dmpd adsorbed on Ru(10-15) precovered with 13.3 O per nm² (1.35 nm² cell, dmpd: 2,4-dimethylpentadienyl) was studied in rev-vdW-DF2 (remark: this method missed its lab check on clean surfaces; the layer rearranges into a higher form than its reference, and a lower one may exist; the search may have missed a lower arrangement of the layer), where its energy of formation from CH4(g) and H2(g) equals 6.06 eV and its change in E_ads with respect to the pristine surface (positive = less strongly bound) equals 2.89 eV.
An O atom (bonded to 2 Ga and 1 Zn; 2.85 Å from the defect) at interstitial H (charge -1; as H on metal; nearest metals Zn at 1.7 Å, Zn at 1.7 Å, Ga at 2.5 Å, Ga at 3.1 Å and Ga at 3.3 Å) in amorphous Ga-Zn oxide (Ga:Zn = 2:1) was studied in r²SCAN (remark: not checked against measurements; a learned potential made the glass; usually not the lowest form at this charge; includes a lasting rearrangement of the glass; without the cell's charged background, about 0.2 eV higher per unit of positive charge; with the core hole its sign may differ), where its initial-state contribution to the O 1s binding energy shift from the average over O atoms in the defect-free film equals 0.09 eV and its initial-state ΔBE(O 1s) vs. the same atom without the defect equals -0.32 eV.
the reaction Si3H8* → SiH3SiH2* + SiH3* on Ru/Si-terminated CsCl-type RuSi(110) precovered with 3.1 PF3 per nm² (surface cell area 0.97 nm²) was studied in optB88-vdW//rev-vdW-DF2 (remark: the same calculation in rev-vdW-DF2 missed its lab check on clean surfaces' barriers; the saddle has no imaginary mode on a rigid slab; the barrier may be too low, as DFT didn't follow the whole path), where its ETS relative to the gas-phase reactant equals -1.06 eV and its coverage-induced shift of the transition-state energy from its clean-surface value, both relative to the gas phase equals 1.37 eV.
Within r2SCAN+rVV10, a polar o-phase (Pca21) HfO2 (011) film with 8 layers of metal ions and vacuum on both sides (polarization along c, fluorine substituted for oxygen 2:1 on both surfaces, 3 O replaced per surface per 37 Å² cell) (remark: not checked against measurements) is found to have a relaxation of the metal-layer spacing d_7,8 compared with the bulk crystal (first layer on the positive side of the polarization) of -4.8 %.
Within rev-vdW-DF2, the reaction AlH2(EtCp)* → AlH(EtCp)* + H* on Al-terminated Ni2Al3(10-11) (remark: this method missed its lab check) is found to have an ETS relative to the gas-phase reactant of -2.07 eV.
Within LAK with a full core hole on r2SCAN geometries, an O atom (neighbours Ga at 1.84 Å (which has 4 O), Ga at 2.05 Å (5 O), In at 2.21 Å (6 O), In at 2.43 Å (6 O); 2.68 Å from the defect) at an O vacancy (charge 0; the missing O was bonded to 1 In and 2 Ga; nearest metals Ga at 1.5 Å, In at 2.1 Å, Ga at 2.1 Å, In at 3.0 Å and In at 3.5 Å) in amorphous indium gallium oxide with an atomic In:Ga ratio of 2:1 (remark: such values missed their lab check; a learned potential made the glass) is found to have an O K-edge onset energy relative to that of the same atom in the defect-free cell of -0.15 eV and a centre-of-gravity shift of the O K-edge absorption spectrum with respect to the same atom in the defect-free cell of 0.02 eV.
Within PBEsol (partly with r2SCAN force constants) + T-matrix, a substitutional Ti impurity at the Si site in 4H-SiC [P6_3mc, hexagonal] (neutral defect on a quasi-cubic Si site of the 4H lattice) (remark: not checked against measurements; from a small supercell, whose images affect the defect strongly) is found to have a lowest phonon resonance frequency (sharp or broad resonance) in the scattering phase shifts of 5.9 THz.
An In atom (neighbours O at 2.07, 2.12, 2.17, 2.20, 2.45 and 2.48 Å; nearest metal Ga at 3.09 Å; 4.79 Å from the defect) at an O vacancy holding one H (charge 0; as H on metal; the missing O was bonded to 2 In and 2 Zn; nearest metals In at 2.0 Å, Zn at 2.1 Å, In at 2.2 Å, Zn at 2.2 Å and Zn at 3.5 Å) in amorphous In-Ga-Zn-O (In:Ga:Zn = 1:1:2) was studied in LAK on r2SCAN geometries (remark: a learned potential made the glass; this form is never the stable one in HSE06), where its s-channel spin population in the atom's projector augmented-wave sphere equals 0.002 electrons, its p-projected spin density integrated over the atomic PAW sphere equals 0.001 electrons and its d contribution to the atomic spin moment inside the PAW sphere equals 0.000 electrons.
Within ωB97M-V/SMD//B3LYP-D4, the aqueous cleavage of the Ti-N bond of Ti(NH2)3-NHTi(NH2)3 (a cluster model of a nitrogen-rich nitride of Ti) by HO2⁻ (keeping its O-O bond) (3 additional explicit H₂O, etchant at 1 mol L⁻¹, path starting with binding of the new group at the metal center) (remark: this method missed its lab check; the metal has fewer neighbors than in many solids, so may react far more easily than its film; the metal may hold too few waters; ωB97M-V's barriers on metals are below measured ones; forms with a further bridge, which can be much lower, were left out) is found to have a gas-phase electronic component of the free-energy barrier at 25 °C of -0.7 kJ mol⁻¹, a continuum solvation contribution to ΔG‡ at 25 °C of 52.0 kJ mol⁻¹, a zero-point energy contribution to the Gibbs free energy of activation at 25 °C of -4.3 kJ mol⁻¹, a finite-temperature enthalpy correction to the Gibbs free energy barrier (without ZPVE) at 25 °C of -1.8 kJ mol⁻¹ and an entropic component of the activation free energy (−TΔS, 25 °C) of 0.8 kJ mol⁻¹.
Within PBEsol on r2SCAN+rVV10 geometries, a periodic stack of TiO2 and SnO2 (101) layers sharing one rutile lattice (period of 3 + 1 cation planes, relaxed to zero stress, Pc symmetry, axes referred to ideal rutile) (remark: this method missed its lab check; the rutile cell can't hold a distortion that may lower it) is found to have an ε∞ along a of 6.19, an ε∞ along b of 6.24 and an optical dielectric constant along the c axis of 7.25.
Ar segregated to the Σ3(110) twist grain boundary of bcc Mo (most favorable segregation site, 1 solute per 0.84 nm²) was studied in r²SCAN, where its shortest Ar–Mo interatomic distance involving the solute equals 2.49 angstrom, its net atomic charge of the Ar solute (Bader) equals -0.29 e and its Voronoi volume VV of solute Ar equals 16.8 Å3.
the gas-phase dissociative ionization e⁻ + Rh(iPr-amd)(C2H4) → Rh(C2H4) + iPr-amd⁺ (rearranged) + 2 e⁻ (iPr-amd: N,N'-diisopropylacetamidinato) was studied in r2SCAN-D4//ωB97X-D3(BJ) (remark: not checked against measurements), where its thermochemical threshold Eth(0 K) equals 8.93 eV.
Within TASK, V_Al near the SiO2/Al0.25Ga0.75N interface on the polar faces of Al0.25Ga0.75N (Al0.25Ga0.75N side of interface 2, the N-face (000-1) of Al0.25Ga0.75N facing SiO2, 1.4 Å in, 4 N neighbours) (remark: one site in one model; the same calculation in HSE06 missed its lab check) is found to have a U_eff (q = -2) of 0.88 eV.
Ta diffusing by the vacancy mechanism in cubic RuTi [Pm-3m, cubic] (substitutional on the Ti site, paired with V_Ti) was studied in PBEsol on r2SCAN geometries (remark: not checked against measurements; activation energies built on it missed their lab check), where its 3D migration barrier equals 3.41 eV and its highest saddle-point energy for solute jumps, relative to the most stable solute–vacancy pair equals 3.41 eV.
Within r2SCAN on r2SCAN+rVV10 geometries, HfS2 (P-3m1) with Ta on 2.08% of the Hf sites (3.1×10²⁰ cm⁻³) (bulk layered crystal, periodic array of neutral dopants, at the undoped r2SCAN+rVV10 lattice, no spin-orbit coupling) (remark: not checked against measurements; its carriers are neither clearly free nor bound) is found to have a calculated VBM-referenced mean energy of the in-gap impurity band (IB) for majority spin of 1.26 eV, a calculated low-energy edge of the spin-majority impurity band (IB) in the forbidden gap, measured from the VB top of 1.18 eV, a calculated majority-spin in-gap impurity band maximum above the valence band edge of 1.40 eV, a fractional occupancy f of the majority-spin impurity band within the gap of 71 %, a degree of localisation on Ta of the majority-spin impurity band in the gap of 38 % and a contribution from the neighbours of Ta to the impurity band in the band gap (majority spin) of 12 %.
Substitutional Sc on the Ag site at the 1/2⟨110⟩ edge dislocation in cubic Ag [Fm-3m, cubic] (b = 1/2⟨110⟩, line direction ⟨112⟩, slip plane (111), defect spacing of 9.9 Å along the line) was studied in GGA-PBEsol, where its bulk value of the shortest Sc bond length equals 2.88 angstrom and its q_Löwdin(Sc), bulk equals 0.14 e.
Within PBEsol on r2SCAN geometries, a substitutional Be impurity at the C site in hexagonal MoC [P-6m2, hexagonal] (chemical potentials bounded by the elemental phases or spontaneous vacancy formation, competing compounds not considered) (remark: not checked against measurements) is found to have a heat of solution of bulk beryllium at the Mo-rich limit of 2.68 eV and a heat of solution of bulk beryllium at the C-rich limit of 3.13 eV.
gaseous MgCp(SiH3)⁻ (doublet, anion of: (cyclopentadienyl)(silyl)magnesium) was studied in ωB97X-D3(BJ), where its net atomic charge of magnesium in the Hirshfeld scheme equals 0.06 e, its Hirshfeld (stockholder) charge of coordinated cyclopentadienyl equals -0.54 e, its total charge of the silyl moiety in the Hirshfeld scheme equals -0.52 e, its Hirshfeld atomic spin population of magnesium equals 0.67, its Hirshfeld spin population on the Cp ligand equals 0.14 and its Hirshfeld spin on the silyl ligand equals 0.18.
a 5-atom Al cluster on the bare GaN(10-10) surface (putative global minimum, unreacted with the surface) was studied in GGA-PBEsol (remark: the same calculation in r2SCAN+rVV10 missed its lab check; the intact adatom is only metastable), where its island binding energy per atom with respect to well-separated adatoms (> 0 if bound) equals 0.75 eV and its ΔE for detaching one adatom to infinite separation on the surface equals 1.01 eV.
The etch step (*O)2SiF2 + Cl2(g) → (*O)SiClF2 + *OCl (Cl2 breaking the Si-O back bond; once the site has reacted with 1 HF) on amorphous SiO2 surface with a coverage of 4.1 OH/nm² (Si site with initial bond lengths Si-F 1.57, 1.58 Å and Si-O 1.60, 1.61 Å, breaking the 1.60 Å bond, 1.45 nm² cell) was studied in r2SCAN+rVV10 (remark: one patch of a glass that a learned potential made; one site of one small amorphous model; the surface is metastable, as it has a lower form), where its length of the newly formed Si–Cl bond in the product equals 2.02 angstrom and its length of the newly formed O–Cl bond in the product equals 1.69 angstrom.
the vacancy left by removing one Si atom from the Si-terminated (10-11) surface of C40 NbSi2 (most stable of the surface-atom displacements tried in the original surface cell) was studied in RPBE + transition-state theory with r2SCAN vibrations (remark: the same calculation in r2SCAN missed its lab check on pure metals' adatoms; its lowest form is 2 × Si vacancy plus Si adatom; a lower path may exist; this form of the face wouldn't be stable in equilibrium), where its log10[Dd (cm²/s)] across [010] at T = 300 °C equals -9.6, its common logarithm of the surface mass-transport product δD (cm³/s) across [010] in stoichiometric material at 100 °C equals -27.8, its common logarithm of the surface mass-transport product δD (cm³/s) across [010] in stoichiometric material at 300 °C equals -21.2 and its common logarithm of the surface mass-transport product δD (cm³/s) across [010] in stoichiometric material at 400 °C equals -19.4.
Within transition-state theory with Eckart tunneling on PW6B95-D3(BJ)//ωB97X-D3(BJ), the gas-phase abstraction Ru(cymene)(chd) + OH → Ru(cyclo[CH2CHCHCHCHCH])(cymene) + H2O (chd: 1,3-cyclohexadiene, cymene: p-cymene) (remark: not checked against measurements; overstated, as the saddle lies below the reactants) is found to have a decadic logarithm of the reaction rate constant in cm³ per molecule per second at 100 °C in the high-pressure limit of -10.7, a decadic logarithm of the reaction rate constant in cm³ per molecule per second at 200 °C in the high-pressure limit of -11.2, a decadic logarithm of the reaction rate constant in cm³ per molecule per second at 300 °C in the high-pressure limit of -11.5 and a decadic logarithm of the reaction rate constant in cm³ per molecule per second at 400 °C in the high-pressure limit of -11.7.
Within r²SCAN, Co diffusing by the vacancy mechanism in tetragonal MoSi2 [I4/mmm, tetragonal] (substitutional on the Mo site, paired with V_Mo) is found to have a net Bader charge of the Co atom in the transition state of -0.31 e, a Co magnetic moment at the saddle point of 0 μ_B, a defect relaxation volume in the saddle-point configuration of 1.6 Å3, a shortest Co-Si interatomic distance at the saddle point of 2.42 angstrom and a shortest Co-Mo interatomic distance at the saddle point of 2.98 angstrom.
Within r²SCAN, a substitutional Nb impurity at the Zr site in tetragonal ZrSiO4 [I4_1/amd, tetragonal] (remark: the spin is unsure; this charge state isn't settled) is found to have a Nb local moment for q = 0 (PAW sphere) of 0.80 μ_B.
Within r2SCAN with HSE06 band edges, an interstitial C atom in cubic Al8SbAs7 [F-43m, cubic] (ordered alloy) (remark: a charge may not be stable; a lower state may be missing) is found to have a (2-/1-) defect level above the top of the valence band of 1.62 eV and a (2-/1-) defect level below the bottom of the conduction band of 0.04 eV.
Within r²SCAN, a Zn atom (bonded to 3 O and 1 H; to 4 O without the defect; 1.69 Å from the defect) at an O vacancy with one H 3.9 Å away (charge -1; as H on metal; the missing O was bonded to 4 Zn; the metals nearest to the vacant site are Zn at 1.6 Å, Zn at 1.8 Å, Zn at 1.9 Å, Zn at 2.1 Å and Zn at 2.9 Å) in amorphous gallium zinc oxide with an atomic Ga:Zn ratio of 1:2 (remark: such values missed their lab check; a learned potential made the glass; it may ionize in a larger cell; metals trap two of the electrons, and in HSE06 such forms are almost never as stable as charge +1) is found to have a ⁶⁷Zn NMR quadrupolar coupling parameter C_Q of 19.7 MHz and a quadrupolar asymmetry parameter ηQ of 0.54.
Within r2SCAN+rVV10, Ta(NtBu)(NEt2)3 adsorbed on a free monolayer of WS2 (coverage 0.72 per nm², intact) is found to have a deformation energy of the surface of 0.00 eV, an adsorbate distortion energy of 0.03 eV, an adsorbate-surface interaction energy E_int at the adsorbed geometry of -1.00 eV and an adsorption energy contribution from nonlocal vdW correlation of -0.88 eV.
Within r²SCAN, an In atom (with a share of the trapped electrons; neighbours O at 2.13, 2.20, 2.22 and 2.37 Å; nearest metal In at 2.88 Å; 4.44 Å from the defect) at interstitial H (charge -1; as a hydroxyl; nearest metals In at 2.5 Å, Ga at 2.7 Å, In at 2.8 Å, In at 2.8 Å and In at 3.1 Å) in amorphous indium gallium oxide with an atomic In:Ga ratio of 3:1 (remark: such values missed their lab check, which had only other elements; a learned potential made the glass; metals trap two of the electrons, and in HSE06 such forms are almost never as stable as charge +1; the sign means little, as η is near 1) is found to have a ¹¹⁵In quadrupolar coupling constant C_Q of 211 MHz and a quadrupolar asymmetry parameter ηQ of 0.90.
A substitutional Sb impurity at the Ge site in rutile GeO2 [P4_2/mnm, tetragonal] (ground-state structure at each charge state q) was studied in HSE (remark: not checked against measurements), where its change in defect formation energy at -1.5% volumetric strain under hydrostatic deformation, charge state +1, Fermi level at the VBM equals 152 meV, its change in defect formation energy at +1.5% volumetric strain under hydrostatic deformation, charge state +1, Fermi level at the VBM equals -146 meV, its strain-induced shift in formation energy under -2% in-plane biaxial strain on (001), q = +1, EF = E_VBM equals 210 meV, its strain-induced shift in formation energy under +2% in-plane biaxial strain on (001), q = +1, EF = E_VBM equals -186 meV, its strain-induced shift in formation energy for charge state q = +1 with EF at the valence band maximum, uniaxial stress along [100], ε = -1% equals 20 meV and its strain-induced shift in formation energy for charge state q = +1 with EF at the valence band maximum, uniaxial stress along [100], ε = +1% equals -34 meV.
Within HSE06 on r2SCAN geometries, an In atom (neighbours O at 2.08, 2.08, 2.09, 2.21 and 2.25 Å; nearest metal In at 3.18 Å; 4.88 Å from the defect) at an O vacancy with one H 2.2 Å away (charge 0; as H on metal; the missing O was bonded to 2 In and 1 Ga; the metals nearest to the vacant site are Ga at 1.7 Å, In at 2.0 Å, In at 2.4 Å, Ga at 3.4 Å and Zn at 3.5 Å) in amorphous In-Ga-Zn-O (In:Ga:Zn = 3:1:2) (remark: a learned potential made the glass; this form is never the stable one in HSE06) is found to have a s-channel spin population in the atom's projector augmented-wave sphere of 0.005 electrons, a p-projected spin density integrated over the atomic PAW sphere of 0.004 electrons and a d contribution to the atomic spin moment inside the PAW sphere of 0.001 electrons.
Within RPBE//r2SCAN+rVV10, the etch step H2O2(g) → H2O (near the surface, with no covalent bond to it) + O (on the site's neighbour Si and a further Si), with the surface's Si-Si and As-Si parted (the first reaction of H2O2 near the Si-Si back bond of (*Si)2(*SiH)SiH; doped with As; As in place of a subsurface Si, two bonds from the site) on H-terminated Si(100)-(2×1) (one H per dimer atom) (1.18 nm² surface cell) (remark: not checked against measurements; a state is metallic, and so sensitive to the k-mesh; for very heavy doping, and the dopant's effect is uncertain by about 0.1 eV) is found to have an energy change on forming the product from the separated reactants of -3.56 eV.
Y on Al's site next to Zn on Al's site in wurtzite AlN [P63mc] (charge +1, spin 1, about C1 symmetry, nucleus: Al with 4 N at 1.87 to 1.91 Å, 4.61 Å from the atom with the most spin) was studied in r2SCAN on HSE06 geometries, where its ²⁷Al quadrupolar coupling constant equals 4.51 MHz and its Voronoi atomic spin population ρ equals -0.003 electrons.